Simulation summary

bare cubic TaN(100), distorted versus amorphous Si3N4 with 4.3 NH2 and 4.3 NH per nm², initial uptake of MoF6 with no inhibitor, precursor at 10 Pa; transition-state theory on optB88-vdW//r2SCAN+rVV10 (no better than guessing on published processes) (remark: r2SCAN+rVV10 missed its lab check on sticking probabilities; first steps on ideal surfaces, not a film's selectivity; one patch of a glass that a learned potential made; the limits are for a further step that takes 1 s or no time; the slab has a lower form; this approach missed its lab check on selectivity; uptake on TaN(100) may be too high); lower limit of log10 of the uptake rate on TaN(100) over that on Si₃N₄ at 550 °C: 1.4; upper estimate of the log10 relative uptake rate, TaN (100) versus Si₃N₄, at 550 °C: 2.4